Computed values

CaMgSb2, film with its surfaces parallel to the (100) planes, ~9 Å thick ({100} of the parent tetragonal lattice)
functional: r²SCAN
ionization potential: 3.76 eV

SrRh2P2 (space group I4/mmm), S_P, 1 in every 10 substituted
functional: r²SCAN
N(E) within ~0.4 eV of EF: 0.443 states/eV per atom

TiMo3, film with its surfaces parallel to the (010) planes, thickness ≈ 9 Å, indexed as {110} in the underlying cubic cell, Nb substituted for the outermost Ti
functional: GGA-PBEsol
average nearest-neighbor distance: 2.654 angstrom
vertical distance between the top and bottom atoms: 6.693 angstrom
shortest interatomic distance between a substituted site and the remainder of the film: 2.694 angstrom

CdPbAs2 (space group I-42d), V_As^{0}, 32-atom supercell, referenced to the pure elements
functional: MACE-MPA-0 (machine-learned potential)
E_form: 0.25 eV

Cs3PS3 (space group R3m), P_S^{0}, 28 atoms per supercell
functional: GGA-PBEsol
calculated gap between the highest occupied and lowest unoccupied levels: 0.487 eV

CaPtP (space group P213), V_P^{0}, 24-atom supercell, referenced to the pure elements
functional: HSE
remark: doubtful: it includes the strain energy of another functional's geometry
E_form: 2.99 eV

Zn4S3Te (space group R3m), V_Zn^{0} (site 4 of 4), 32 atoms per supercell
functional: LDA
remark: doubtful
total magnetic moment per cell: 0.000 Bohr magnetons

Au5Ag (space group P-62m), (10-10) face, d_slab = 4.3 Å
functional: r²SCAN
γ_surf: 1.13 J m-2

InBiTe2 (space group R3m), (11-20) surface, 11.0 Å film
functional: r²SCAN+SOC
remark: doubtful: it includes the strain energy of another functional's geometry
γ_surf: 0.26 J m-2

La2PdZnAs2O2 (space group P-4m2), Se_As, 1 in every 8 substituted
functional: r²SCAN
substitution energy: -1.01 eV

La2ZrRh4Sb3 (space group P-4m2), Zr_Rh^{0} (site 3 of 3), 30-atom supercell, referenced to the pure elements
functional: GGA-PBEsol
E_form: 3.03 eV

CsNiI3 (space group P63/mmc), (10-10) face, d_slab = 20.5 Å
functional: PET-OMat-S+D3(BJ) (machine-learned potential)
remark: not the ground state
γ_surf: 0.18 J m-2

MnAgAl2 (space group P4/mmm)
functional: GGA-PBEsol
speed of sound (longitudinal, polycrystalline): 5.473 km/s
aggregate shear-wave velocity VS: 2.781 km/s
Debye temperature from elastic constants: 382.6 K

HfTa4Ir5 (space group P4/mmm), (110) face, d_slab = 6.1 Å
functional: HSEsol
N(E) within ~0.2 eV of EF: 0.628 states/eV per atom

WSTe, Bi_Te in a sheet, 1 in every 12 substituted
functional: TM
total magnetic moment per cell: 1 Bohr magnetons
highest spin moment of any atom: 0.172 Bohr magnetons

FeNi6Ge (space group P4/mmm), V_Ni^{0} (next to 4 Fe and 8 Ni), 32 atoms per supercell
functional: r²SCAN
N(E) within ~0.4 eV of EF: 0.585 states/eV per atom
spin polarization ratio near the Fermi energy: -44.09 %
total magnetic moment per cell: 24.44 Bohr magnetons
highest spin moment of any atom: 3.274 Bohr magnetons

Ta3MoC2 (space group P3m1), V_Ta^{0} (site 1 of 3), 24 atoms per supercell
functional: PBEsol+DMFT
highest long-lived on-site d-electron moment in the paramagnetic (PM) phase: 0.117 Bohr magnetons
highest instantaneous on-site magnetic moment of the d electrons: 1.761 Bohr magnetons

Ca2FeN2 (space group C2/m), C substituting for N (next to 2 Fe), 1 in 12
functional: GGA-PBEsol
remark: not the ground state
substitution energy: 1.76 eV

SnGeTe (space group P21/m)
functional: MACE-MPA-0 (machine-learned potential)
remark: doubtful: it includes the strain energy of another functional's geometry
energy relative to the composition-weighted average of Sn2Te and Ge2Te in their Cmcm forms: 58.90 meV per atom

Sc5Si3 (space group P63/mcm), Ca substituting for Sc (8-fold site), 1 in 30
functional: SCAN+rVV10
remark: doubtful: it includes the strain energy of another functional's geometry
substitution energy: 1.20 eV

indium orthophosphate (InPO4) (space group I41/amd), V_P^{0}, 36 atoms per supercell
functional: r²SCAN
average outward displacement of the defect's nearest neighbors: -0.312 angstrom
maximum change in position of a host atom: 1.431 angstrom

Zn2VO4 (space group Fd-3m)
functional: r²SCAN
net spin moment: 0.14 Bohr magnetons per atom

Sc2PdAg (space group P4/mmm), (110) face, d_slab = 14.1 Å
functional: r²SCAN
γ_surf: 1.22 J m-2

Mg3NbIr4 (space group P4/mmm), Sn substituting for Mg (site 3 of 3), 1 in 12
functional: MS1
remark: doubtful: it includes the strain energy of another functional's geometry
substitution energy: -0.23 eV